formula	symmetry	system	theory	cell volume per atom [Å3/atom]
Rn	Im-3m, cubic	at 6 GPa	LDA+SOC	40.3
W5V2	I4/mmm	-	PET-OMat-S (machine-learned potential)	15.4